DFT results

crystal  space group  system  functional  remark  static relative permittivity  measured
CsKNa2C4  Pmm2, orthorhombic  -  r²SCAN  -  8.1  -
Ag2TlBiCl6  R3  -  r²SCAN  -  13.4  -
Ga2S2Se  Cc, monoclinic  -  r²SCAN  -  9.6  -
La4Ti3O12  R-3, rhombohedral  under biaxial strain of -1.2% in the (11-20) plane  GGA-PBEsol  -  51.0  -
YAgSe2  P3m1, trigonal  -  GGA-PBEsol  -  15.8  -
CaAl2Te4  P4/nbm  +1% biaxial strain in the (001) plane  GGA-PBEsol  doubtful  14.2  -
ScLuO3  P-6m2, hexagonal  -  GGA-PBEsol  -  12.6  -
FrKCl2  R-3m, rhombohedral  -  GGA-PBEsol  -  6.1  -
Li2Ta2SeS3  P3m1, trigonal  -1.5% [1-100] uniaxial strain  GGA-PBEsol  -  14.7  -
Li2MgZnN2  R3m, rhombohedral  sheared by +3% between the [11-20] and [1-100] axes  r²SCAN  -  12.1  -
alpha-V2O5  Pmmn  +3% biaxial strain in the (100) plane  GGA-PBEsol  -  16.3  unstrained V2O5 (Pmmn): static permittivity = 13.84
MgAgAs-type TiPtGe  -  under biaxial strain of -3% in the (110) plane  GGA-PBEsol  -  23.4  -